Task: estimate the GGA-PBEsol result for intermetallic RhPdBe$_{2}$ (100) in Fm-3m.
Answer: surface energy 2.62 J/m2

Task: estimate the r2SCAN meta-GGA result for a (001)-oriented surface of scandium indium sulfide Sc$_{6}$In$_{4}$S$_{13}$ in C2/m.
Answer: surface energy 0.35 J/m2